Calculations on Hf2S3Se [P3m1, No. 156] with mBJ yield an effective mass of electrons of 0.67 m0. With PBE+D3(BJ), we obtain for HfZrSn2S8 [Pm, No. 6] ((001) biaxial strain, ε = -2%) an effective mass of electrons of 0.67 m0. Calculations on rhombohedral iron(III) fluoride [R-3c, No. 167] with RPBE (remark: not the ground state; doubtful) yield an effective mass of electrons of 2.28 m0. Calculations on alpha-tin monoselenide [Pnma, No. 62] ((100) biaxial strain, ε = -1.2%) with GLLB-SC (remark: doubtful) yield an effective mass of electrons of 0.21 m0.